Computed values

bare NiSi (010) substrate (Pnma axes, b < a, c), C atom (bonded to H, 2 C and Co, and to Si of the surface) of intact adsorbed CoCp(CO)2, adsorption density 0.89 nm⁻² by r²SCAN on r²SCAN+rVV10 geometries (remark: the thin slab distorts; the surface is metastable, as it has a lower form; partly dissociated, with a bond stretched by over 18%) → C Bader charge (ground state) -0.34 e, q_Bader(C) with the core hole (hole charge included) -1.14 e, gain in QTAIM electron population of the adsorbate due to the core hole (exaggerates the charge transfer) 0.86